With r²SCAN, we obtain for tetragonal LiSrPd (space group P4/nmm) a reflectance (450 nm) of 46 %, a reflectance (550 nm) of 44 %, a reflectance (633 nm) of 51 % and a reflectance (650 nm) of 52 %.
With r²SCAN+rVV10, we obtain for monoclinic TlSnIF<sub>2</sub> (space group P2<sub>1</sub>/m) an electron mass (along [101]) of 0.40 m_e, an electron mass (along b) of 0.52 m_e and an electron mass (at 18° from [10−1]) of 1.6 m_e.